{"compound": "β-Al1.25In0.5Ga0.25O3–β-(AlxGa1−x)2O3 (x = 0.625) heterointerface on β-Al0.25Ga1.75O3(001)", "method": "a dielectric-dependent hybrid + SOC", "remark": "this method failed a lab check: barrier for holes", "VBO (first layer relative to the second layer) [eV]": 0.163}
{"compound": "Bi2Se3(0001) [R-3m]/CaSO4(100) [Cmcm] stack", "method": "r2SCAN+rVV10 with HSE06 band edges", "VBO (film relative to the substrate) [eV]": 2.89}